Calculated properties

Task: estimate the r²SCAN+rVV10 result for a C atom (bonded to 3 H and N; one of 3 alike) of intact adsorbed NMe3 on dried non-crystalline SiO<sub>2</sub> with strained, surface-exposed Si and free OH at an areal density of 1.4 nm⁻² (surface coverage 0.69 nm⁻²) (remark: one small patch, and a learned potential made the glass; the surface is metastable, as it has a lower form).
Answer: shortest C–H bond length 1.08 Å, longest C–H bond length 1.09 Å, C–N bond length 1.49 Å and height along the surface normal, measured from the adsorbate-free slab's topmost heavy atom 1.3 Å